First-principles data

TASK run on gallium vacancy near the interface of an Al2O3 layer on the Ga-terminated GaAs(001) surface, at 6.1 Å into GaAs off interface 1, the cation-terminated GaAs (001) upper face bordering Al2O3, with bonds to 4 As (remark: one site in one model; shallow levels aren't counted; the defect moves or rebonds away from this site) finished: stable charge with the Fermi level at the VBM of GaAs = 1 e, stable charge with the Fermi level at the CBM of GaAs = -3 e
TASK run on As_Ga defect near the HfO2-on-GaAs(110) interface, 1.1 Å from interface 2 toward the GaAs bulk, bottom (110) GaAs/HfO2 boundary, bonds to 3 As + 1 O (remark: one site in one model; shallow levels aren't counted; includes a wider rearrangement of the stack; the defect moves or rebonds away from this site) finished: stable charge with the Fermi level at the VBM of GaAs = 0.00 e, stable charge with the Fermi level at the CBM of GaAs = -4 e
DFT-HSE06 run on As vacancy in the interfacial region of pseudomorphic Al0.25Ga0.75As on GaAs(001), distance into Al0.25Ga0.75As from interface 1: 5.0 Å, first coordination shell of 1 Al and 3 Ga (remark: one site in one model; shallow levels aren't counted; the defect moves or rebonds away from this site; includes a wider rearrangement of the stack) finished: stable charge with the Fermi level at the VBM of GaAs = 1 e, stable charge with the Fermi level at the CBM of GaAs = -3 e